Calculated properties

crystal & space group & theory & remark & bulk modulus [GPa] & expt. \\
\hline
InAlBAs3 & Pm & PET-OMat-S (machine-learned potential) & - & 68 & - \\
Ta$_5$Mo$_2$ & I4/mmm, tetragonal & MACE-MPA-0 (machine-learned potential) & - & 234 & - \\
TiV & P4/nmm, tetragonal & DFT (PBEsol) & - & 143 & - \\
ordered HfTe$_{0.5}$Se$_{2.5}$ & Pm, monoclinic & r2SCAN+D3(BJ) & - & 33 & - \\
Co$_2$PdNi$_6$ & C2/m, monoclinic & SevenNet-l3i5 (machine-learned potential) & - & 222 & - \\
Fe2PdAl2B2 & Cmmm & DFT (PBEsol) & - & 193 & - \\
Th$_2$NAsO & P2/m, monoclinic & DFT (PBEsol) & - & 138 & - \\
Pt4Cu & R-3m & DFT (PBEsol) & - & 266 & - \\
LiMgInO$_3$ & Imm2, orthorhombic & SevenNet-0+D3(BJ) (machine-learned potential) & - & 127 & - \\
BaCuO$_2$ & P4/mmm, tetragonal & DFT (r2SCAN) & - & 112 & BaCuO2 (Im-3m): bulk modulus = 114 GPa \\
BaZnAlSi$_2$ & I$\bar{4}$m2, tetragonal & MACE-MPA-0 (machine-learned potential) & doubtful: it relaxed to a cell whose proportions differ from the given one's by over 8% & 49 & - \\
Sr$_2$PdAuIn$_4$ & Amm2, orthorhombic & MACE-MPA-0 (machine-learned potential) & - & 43 & - \\